short-circuited W(110)/HfO₂(001)/W(110) capacitor with a polar Pca2_1 film, 8 cation planes thick, bcc W strained to fit the film, abrupt single-domain model, polarization counted from cubic fluorite, with 1/2 H added for each outermost cation at its top interface, polarized away from the top interface, planes counted from the interface that the polarization points away from
functional: r2SCAN+rVV10
remark: not checked against measurements
local density of states at the Fermi energy in cation plane 7: 0.0088 per eV per cation
local density of states at the Fermi energy in cation plane 8: 0.24 per eV per cation

Si(100)-(2×1), with one Cl on each dimer atom, one impact of a neutral 75 eV Ar atom, incident along the normal, aimed at a point 0.1 Å from the highest Si atom, on a line that passes 0.75 Å from Cl 1.9 Å above the top and 0.10 Å from Si at the top, slab at 0 K
functional: r2SCAN
remark: not checked against measurements; not converged with the k-mesh; a longer run might end differently; one trajectory, not a mean
total-energy difference, final state (relaxed slab, departed species at rest) minus initial state (undisturbed slab, free projectile): 11.13 eV

ruthenium at the coincidence-lattice interface of iridium (111) with the (0001) face of β-phase Si₃N₄, A = 1.60 nm² per solute, coincidence lattice of 25:3 surface meshes, azimuthal rotation 30°, Si₃N₄ strained by 3.2% and 3.2%
functional: PBEsol
remark: the same calculation in r2SCAN missed its lab check; an idealized interface, with no sites tried inside the Si3N4; the fracture surfaces are metastable
solute-induced change in the work of separation per solute atom in the Rice-Wang model, solute on the Ir side after fracture (negative = embrittling): -0.02 eV

an extra F atom in amorphous W4N, in one cell, at the highest saddle of the easiest endless path, with nearby atoms W 2.03, W 2.05, W 2.38 Å away
functional: r2SCAN
remark: a learned potential made the glass
imaginary local-mode frequency of F with the host fixed, lowest of three: 169 cm⁻¹
ν2 of F (fixed host, ν1 ≤ ν2 ≤ ν3): 215 cm⁻¹
frequency of the highest of three localized F vibrations with the host held fixed: 573 cm⁻¹

polar orthorhombic (Pca21) HfO2 with Ca on 3.12% of the cation sites, compensating vacancies on 1.56% of the O sites and uncompensated vacancies on 3.12% of the O sites, stress-free, one quasi-random Hf31CaO61 cell, uniform polarization reversal through the tetragonal structure
functional: r2SCAN+rVV10
mean anion travel with respect to the cation sublattice: 0.546 Å
path-averaged effective charge of an anion: -1.94 e

one cadmium atom on an unsupported 1T-phase HfSe₂ monolayer with one selenium vacancy on the upper side, transition state for permeation through the layer
functional: r2SCAN+rVV10
remark: the spin state depends on the k-mesh
Hirshfeld spin moment of Cd: 0.04 μB
total magnetic moment: 2 μB

Pt (Fm-3m), I trapped at a vacancy, I next to 12 Pt, including the vacancy's formation, I taken from HI with release of H2
functional: PBEsol on rescaled r2SCAN geometries
remark: not checked against measurements; run without spin, though r2SCAN would give the crystal moments
E_sol (no ZPE): 2.09 eV
solution energy with zero-point vibrational energy (ZPVE) evaluated at the r2SCAN level: 2.09 eV

one Re atom on suspended single-layer 1H-MoTe₂ containing one Mo vacancy
functional: RPBE on r2SCAN+rVV10 geometries
remark: not checked against measurements; leaving the opening costs more
penetration barrier through the sheet from the most stable site: 5.77 eV

the sublimation Ta2(C3H9NSi)2(NMe2)6(s) → Ta2(C3H9NSi)2(NMe2)6(g) (C3H9NSi has SMILES C[Si](C)(C)[N-2]), molecular crystal, space group P-1, 6 formula units per primitive cell
functional: PBE0-D4//rev-vdW-DF2
remark: the same calculation in rev-vdW-DF2 missed its lab check on differences between like compounds
static sublimation energy without vibrational contributions: 112.0 kJ/mol
sublimation enthalpy at 298 K from the static energy with a −2RT correction: 107.0 kJ/mol
ΔE_disp (D4 part of the static sublimation energy): 132.2 kJ/mol

HCl adsorbed on Ru/Si-terminated CsCl-type RuSi(110) precovered with 8.2 Cl per nm², 0.97 nm² surface supercell
functional: rev-vdW-DF2
remark: the surface itself rearranges; the layer has a lower arrangement that the search missed; the search may have missed a lower arrangement of the layer
Cl-H bond length of the adsorbed species: 1.30 Å

antipolar orthorhombic (Pbca) HfO₂ doped with 6.25 cat.% Nd, charge-compensated by oxygen vacancies on 1.56% of the O sites, εxx = εyy = -2% referred to the polar phase's (111) plane, this phase's own lowest-energy orientation, one SQS realization, Hf₃₀Nd₂O₆₃
functional: LDA
remark: not checked against measurements
shortest axis of the pseudocubic unit cell: 4.937 Å
middle pseudocubic lattice parameter: 4.998 Å
length of the longest pseudocubic cell edge: 5.164 Å

SiO₂(101) (α-cristobalite, 4.9 single silanols/nm²), reaction O-TaCl2(OH)2* + H2O → O-TaCl(OH)3* + HCl (co-reactant's ligand exchange; following O-H* + TaCl5 → O-TaCl4* + HCl and then O-TaCl4* + H2O → O-TaCl3(OH)* + HCl and then O-TaCl3(OH)* + H2O → O-TaCl2(OH)2* + HCl; the grafted Ta is bonded to one O and one OH of the surface), 1.63 nm² surface cell
functional: RPBE//r2SCAN+rVV10
remark: r2SCAN+rVV10 missed its lab check on barriers; the saddle may be that of another motion
forward barrier from the adsorbed state: 0.47 eV
ΔETS (vs. separated reactants): 0.13 eV
backward activation energy from the adsorbed product complex: 0.01 eV
effective barrier with desorption included (largest climb from any state to a later one along the reaction path): 0.64 eV

moly disulfide, primary S recoil, 2H polytype, 3-fold Mo-coordinated, 150-atom supercell at 0 K, r2SCAN+rVV10 lattice constants, recoil ~3° off a bond axis, pointing away from that neighbour, 98° from the nearest bond direction, 133° from the c axis, impact parameter 0.2 Å to the S atom 4.8 Å ahead
functional: r2SCAN molecular dynamics
remark: not checked against measurements
E_stored (relaxed defects, E_PKA = 9.09 eV): 6.01 eV
E_stored (relaxed defects, E_PKA = 9.95 eV): 6.05 eV

amorphous SnO2, reaction Sn-O + HBr → Sn-Br + H-O of one molecule with one Sn-O bond, at one 2.06 Å bond picked as typical, with the attacked Sn bonded to 5 O, and the leaving O to 3 Sn at angles of 119° and 131° to the bond, in the product
functional: r2SCAN+rVV10
remark: a learned potential made the glass; other bonds change too; the molecule falls apart with no barrier
Sn···O separation of the attacked centre and the leaving atom: 3.09 Å
d(Sn–Br) between the attacked atom and the Br from the molecule: 2.89 Å
distance d(Br–H) between the molecule's Br and the H being transferred: 2.42 Å
distance between the leaving O and the transferred H: 1.00 Å

hexagonal lanthanum sesquioxide (#164), substitutional C impurity at the O site (CO), spin magnetic moments of 2 and 1 μB in charge states +2 and +1, respectively
functional: HISS
remark: one charge is never the lowest (negative U); the host also self-traps holes; such barriers missed their lab check, and real ones can be far lower
classical hole capture barrier at charge +1 from the configuration coordinate diagram: 1.80 eV
ΔEb for h⁺ capture (Marcus), initial charge state +1: 1.47 eV

the aqueous cleavage of the Si-N bond of Si(OH)3-NH2 (a cluster model of silicon nitride) by OH⁻, 2 further explicit waters, etchant at 1 mol/L, associative path
functional: DLPNO-CCSD(T)/CBS//B3LYP-D4 plus ωB97M-V/SMD solvation
remark: this method missed its lab check
reactant-complex free energy at 25 °C, referenced to the free reactants: -6.8 kJ/mol
Gibbs energy of activation Δ‡G for TS1 measured from the isolated reactants (formation of the Si-O bond, 25 °C): 41.4 kJ/mol
Gibbs free energy of the first intermediate (adduct) relative to the separated reactants at 25 °C: 6.2 kJ/mol
Gibbs free energy of the second transition state (H transfer) relative to the separated reactants at 25 °C: 22.9 kJ/mol
Gibbs free energy of the second intermediate (adduct) relative to the separated reactants at 25 °C: -0.2 kJ/mol
ΔG(separated reactants → H-transfer TS3) at 25 °C: 4.5 kJ/mol

cubic strontium titanium trioxide, substitutional Ba impurity at the Sr site (BaSr)
functional: HSE06
remark: this charge state isn't settled
shortest Ba–O separation, defect charge +2: 2.52 Å
barium displacement from the lattice site in the +2 charge state: 0.09 Å

InF₃ in its bulk form (R-3c), etch reaction InF3(s) + 2 CH3SH(g) → InF(SCH3)2(g) + 2 HF(g)
functional: ωB97M-V//r2SCAN+rVV10
remark: only r2SCAN+rVV10 has a lab check's verdict
overall ΔE per removed atom: 2.67 eV

HfSiO4 (I41/amd), B on Si's site next to a vacancy of O, charge +1
functional: r2SCAN
remark: such values missed their lab check
initial-state chemical shift of the oxygen 1s binding energy with respect to the defect-free host, averaged over 2 atoms 3.9 Å from the defect centre (2nd of 3 environments at that distance in descending order of value): 0.32 eV
initial-state O 1s BE shift vs. pristine bulk (one atom at 3.9 Å from the defect center, highest-valued of 3 distinct environments there): 0.65 eV
initial-state O 1s core-level shift ΔEB with respect to the perfect crystal for the atom at 4.0 Å from the defect centre: 0.35 eV
initial-state Si 2p core-level shift ΔEB with respect to the perfect crystal for the atom at 4.9 Å from the defect centre: 0.57 eV
initial-state O 1s core-level shift ΔEB with respect to the perfect crystal for the atom at 5.1 Å from the defect centre: 0.76 eV

amorphous phase of In-Ga-Zn-O with 2:1:3 cation stoichiometry, O atom (bonded to 1 In, 1 Ga and 2 Zn; 2.88 Å from the defect) at an O vacancy (charge +2; the missing O was bonded to 2 In and 2 Zn; nearest metals In at 2.3 Å, In at 2.6 Å, Zn at 2.7 Å, Zn at 3.0 Å and Zn at 3.1 Å)
functional: r2SCAN
remark: not checked against measurements; a learned potential made the glass; without the cell's charged background, about 0.2 eV higher per unit of positive charge; with the core hole its sign may differ
initial-state O 1s binding energy relative to the average for oxygen in the defect-free film: 1.00 eV
initial-state O 1s core-level binding energy shift relative to the same atom in the defect-free structure: 0.23 eV

AlN(10-10), with one NH2 on each top Al and one H on each top N, band of the wag of NH2 bonded to Al (mixed with the torsion of NH2 bonded to Al; 5 modes per cell) at the reacting site before the step N-H* + HfCl4 → N-HfCl3* + HCl, 0.9 nm² cell
functional: r2SCAN+rVV10
remark: not checked against measurements
per-cell infrared absorption intensity for light polarized normal to the surface: 0.2 km/mol

clean (1̄11) surface of monoclinic ZrO₂, ordered monolayer of the phosphonic acid C11H25O4P (R-PO(OH)2 → RPO3H* + H*, R = 11-hydroxyundecyl, H* on a surface anion), 1-molecule cell, 2.25 molecules/nm²
functional: rev-vdW-DF2
remark: this kind of calculation missed its lab check; such changes were mostly too negative; protons moved, so the layer isn't quite the equation's product
Φ_coated − Φ_uncoated (step in E_vac at zero band bending): -0.40 eV

zinc-blende gallium(III) antimonide, substitutional Co impurity at the Ga site (CoGa), q = -1, S = 3/2, without phonon–carrier scattering, n_def = 1×10²⁰ cm⁻³
functional: r2SCAN + T-matrix and Boltzmann transport
remark: this method missed its lab check on dopants that give free carriers; the defect's scattering is probably a little low; leaves out scattering by the defect's spin or reorientation
lattice thermal conductivity (LTC) at T = 200 K: 43.7 W/(m·K)
lattice thermal conductivity (LTC) at T = 400 K: 21.8 W/(m·K)
lattice thermal conductivity (LTC) at T = 600 K: 13.9 W/(m·K)

a-InGaO (In:Ga = 1:2), H atom (neighbours Ga at 1.75 Å (which has 4 O), In at 1.98 Å (5 O); nearest O at 2.52 and 2.54 Å) at an O vacancy holding two H (charge +2; as one H on metal and a hydroxyl; the missing O was bonded to 1 In and 2 Ga; nearest metals Ga at 1.9 Å, In at 2.2 Å, Ga at 2.5 Å, Ga at 2.8 Å and Ga at 3.6 Å)
functional: r2SCAN
remark: such values missed their lab check, which had only other elements; a learned potential made the glass
C_Q(²H): 0.051 MHz
electric field gradient asymmetry parameter: 0.27